Calculated properties

The Ce_Al defect in CuAu-ordered AlGaAs₂ (an ordered alloy) was studied in DFT (r2SCAN), where its distance from the Ce atom to its nearest neighbour, As (charge +1) equals 2.70 Å, its displacement of the Ce atom from the lattice site (charge +1) equals 1.23 Å, its distance from the Ce atom to its nearest neighbour, As (charge 0) equals 2.79 Å and its displacement of the Ce atom from the lattice site (charge 0) equals 0.05 Å.